At the HSE06 hybrid DFT level, F1 In1 Se1 [C2/m, no. 12] shows a calculated monolayer energy gap of 2.76 eV.

According to r2SCAN+rVV10, Mo1 S1 Se1 [P-3m1, no. 164] has a calculated monolayer energy gap of 1.66 eV and a calculated smallest direct gap of the isolated layer of 1.69 eV.